| Formula | Space group | System | Theory | Remark | Result |
|---|---|---|---|---|---|
| ordered Ga0.4Al0.6P | Cm, No. 8 | uniaxial strain ∥ [100]: -0.75% | rSCAN | - | strain energy per atom 0.617 meV/atom; tension-positive uniaxial stress -1.200 GPa |
| Al5As4Sb | Imm2 | +1.2% biaxial strain in the (001) plane | r2SCAN meta-GGA | - | strain energy per atom 2.370 meV/atom; mean biaxial stress (tension positive) 1.298 GPa |
| AgAu3Hg4S4 (silver gold mercury sulfide) | P-1, No. 2 | (100) biaxial strain, ε = -1.5% | DFT (PBEsol) | - | strain energy per atom 2.238 meV/atom; mean biaxial stress (tension positive) -0.975 GPa |
| intermetallic Sc8In2AlGa | Imm2, No. 44 | (100) biaxial strain, ε = +1.5% | PET-OMat-S (machine-learned potential) | - | strain energy per atom 3.614 meV/atom; mean biaxial stress (tension positive) 1.631 GPa |
| BeHg4Te5 (beryllium mercury telluride) | I-4, No. 82 | (001) biaxial strain, ε = +0.8% | DFT (PBEsol) | - | strain energy per atom 0.541 meV/atom; mean biaxial stress (tension positive) 0.348 GPa |
| face-centered cubic Au | - | (111) biaxial strain, ε = +0.75% | r2SCAN meta-GGA | doubtful | strain energy per atom -0.257 meV/atom |
| ordered In0.75Al0.25Sb | P2/m, No. 10 | applied [100]–[010] shear of +2.4% | PET-MAD-S 1.6 (machine-learned potential) | - | strain energy per atom 1.238 meV/atom; shear component of the stress tensor 0.629 GPa |
| intermetallic TaNi7 | Fm-3m, No. 225 | uniaxial strain ∥ [110]: +3% | SevenNet-0 (machine-learned potential) | - | strain energy per atom 4.678 meV/atom; tension-positive uniaxial stress 4.035 GPa |
| beta-BeO | - | (001) biaxial strain, ε = -0.5% | PET-OMAD-S+D3(BJ) (machine-learned potential) | - | strain energy per atom 0.426 meV/atom; mean biaxial stress (tension positive) -1.951 GPa |
| BaNb2O6 (barium niobium oxide) | Pmma, No. 51 | (010) biaxial strain, ε = +1.6% | r2SCAN meta-GGA | - | strain energy per atom 6.407 meV/atom; mean biaxial stress (tension positive) 4.820 GPa |
| InAlSb2 | R3m | +2% biaxial strain in the (0001) plane, other dimensions held | DFT (PBEsol) | - | strain energy per atom 8.780 meV/atom; mean biaxial stress (tension positive) 2.114 GPa |
| AuCu3-type PuAl3 | - | (001) biaxial strain, ε = +4.5% | DFT (PBEsol) | doubtful | strain energy per atom 37.24 meV/atom |
| ordered Sn0.5Ge0.5 | Amm2, No. 38 | uniaxial strain ∥ [100]: -0.5% | GFN1-xTB (tight binding) | - | strain energy per atom 0.164 meV/atom; tension-positive uniaxial stress -0.572 GPa |
| intermetallic Nb5WCo4 | P4/mmm, No. 123 | uniaxial strain ∥ [001]: +1.5% | PET-OMat-S (machine-learned potential) | doubtful: it relaxed to a cell whose proportions differ from the given one's by over 8% | strain energy per atom 1.063 meV/atom; tension-positive uniaxial stress 1.513 GPa |
| intermetallic MnFe3Co3 | Fmm2, No. 42 | uniaxial strain ∥ [010]: +1.2% | MACE-MPA-0 (machine-learned potential) | - | strain energy per atom 1.088 meV/atom; tension-positive uniaxial stress 2.596 GPa |
| intermetallic Hf4TiAl3 | Fmmm, No. 69 | (001) biaxial strain, ε = +4.5% | CHGNet 0.3.0 (machine-learned potential) | - | strain energy per atom 24.54 meV/atom; mean biaxial stress (tension positive) 4.524 GPa |
| K4Ag3AuZr2S8 | C2 | +0.8% uniaxial strain along [001] | DFT (PBEsol) | - | strain energy per atom 0.089 meV/atom; tension-positive uniaxial stress 0.161 GPa |
| CaZrNb2O8 (calcium zirconium niobium oxide) | I-4m2, No. 119 | applied [110]–[001] shear of +1.5% | PET-OMAD-S (machine-learned potential) | - | strain energy per atom 0.139 meV/atom; shear component of the stress tensor 0.256 GPa |
| Sn6GeSi5 | P3m1, No. 156 | (11-20) biaxial strain, ε = -0.75% | PET-MAD-S 1.6+D3(BJ) (machine-learned potential) | - | strain energy per atom 1.081 meV/atom; mean biaxial stress (tension positive) -0.848 GPa |
| ordered LaP0.8Sb0.2 | C2/m, No. 12 | (001) biaxial strain, ε = -0.5% | DFT (PBEsol) | - | strain energy per atom 0.669 meV/atom; mean biaxial stress (tension positive) -0.703 GPa |
| MnNi5 | P-62m | -2.25% biaxial strain in the (0001) plane, other dimensions held | MACE-MPA-0 (machine-learned potential) | - | strain energy per atom 16.13 meV/atom; mean biaxial stress (tension positive) -11.06 GPa |
| Pb7S3Se3Te | R3m, No. 160 | (0001) biaxial strain, ε = +1% | r2SCAN meta-GGA | - | strain energy per atom 1.292 meV/atom; mean biaxial stress (tension positive) 0.739 GPa |
| hexagonal La2O3 | P-3m1 | +2% uniaxial strain along [11-20] | LAK | - | strain energy per atom 1.630 meV/atom; tension-positive uniaxial stress 1.528 GPa |
| ScSiSe3 | R-3 | +1.5% biaxial strain in the (0001) plane | rev-vdW-DF2 | - | strain energy per atom 3.678 meV/atom; mean biaxial stress (tension positive) 1.670 GPa |